DFT results

## MgAu8 in P-31m
DFT-r2SCAN results
formation energy per atom: -0.18 eV/atom

## cubic Y6Cu16Al7 in Fm-3m, #225
DFT-r2SCAN results
formation energy per atom: -0.40 eV/atom